Simulation summary

cubic Y-Ru compound YRu (No. 221) by r²SCAN → a-axis length 3.392 Å, density ρ 8.080 g/cm^3, mean nearest-neighbour distance 2.938 Å, shortest Y–neighbor distance in the first coordination shell 2.938 Å, distance from Y to its farthest first-shell neighbor 2.938 Å
orthorhombic ordered Mg₀.₂₅Cd₀.₂₅Zn₀.₅O (No. 25) by HSE → density ρ 5.315 g/cm^3, mean nearest-neighbour distance 2.001 Å, a-axis length 3.315 Å, unit-cell parameter b 6.702 Å, c 4.661 Å, mean bond length between the Zn site and its 3 nearest neighbours 1.993 Å
rhombohedral CaBaAsBr (No. 166) by GGA-PBEsol → second-order elastic constant C33 33.57 GPa, second-order elastic constant C44 22.93 GPa, Poisson's ratio ν_H in the Hill approximation 0.311, speed of sound (longitudinal, polycrystalline) 3.489 km/s, speed of sound (shear waves, polycrystal) 1.826 km/s, θ_D from elastic constants 188.5 K
Tl2HCl (P4/mmm) by OFR2 → hole effective mass (harmonic mean over directions) 0.331 m₀
tetragonal dinickel germanide (Ni₂Ge) (No. 129) by r²SCAN → near-Fermi-level density of states (DOS, window half-width ≈ 0.2 eV) 0.256 states/eV per atom, energy per atom referenced to the Pnma structure 24.17 meV atom⁻¹
monoclinic C₉H₃Br₂NO₂S (No. 15) by r²SCAN+D4 → volume 13.7 Å³ per atom
rhombohedral Fe-Co-Ni compound Fe₅CoNi (No. 160) by GGA-PBEsol (remark: doubtful) → magnetization M 0.33 μB/atom
monoclinic Ni₃As₂Te₂ (No. 12) by r²SCAN → volume 17.6 Å³ per atom
tetragonal gallium vanadate (GaVO₄) (No. 141) by HSE → density ρ 4.468 g/cm^3, mean nearest-neighbour distance 1.724 Å, a-axis length 5.789 Å, c 8.193 Å, mean bond length between the Ga site and its 8 nearest neighbours 2.626 Å
tetragonal CdSn₄Se₅ (cadmium tin selenide) (No. 87), -1.5% biaxial strain in the (001) plane by rMS-RPBEl (remark: doubtful: the cells may differ in a second way, such as a distortion that only some of them made, so their differences needn't come from the stated change) → strain energy per atom 4.033 meV atom⁻¹, average in-plane stress (tensile positive) -1.899 GPa
tetragonal ordered Ba₀.₅Sr₀.₅Au₂Sn₂ (No. 99) by GGA-PBEsol → density ρ 9.869 g/cm^3, mean nearest-neighbour distance 2.894 Å, a-axis length 4.705 Å, c 11.31 Å, mean bond length between the Ba site and its 17 nearest neighbours 3.681 Å
monoclinic Sr₂LaTaO₆ (strontium lanthanum tantalum oxide) (No. 12) by GGA-PBEsol → formation energy per atom -3.19 eV atom⁻¹